First-principles data

Within PBE, Ni2H (R-3m) is found to have a density of states within about 0.2 eV of the Fermi energy of 1.167 states/eV per atom, an average Fermi velocity of 2.146 10⁵ m/s, a spin polarization near E$_F$ of -53.41 % and a largest local magnetic moment (spin contribution) of 0.215 μ_B.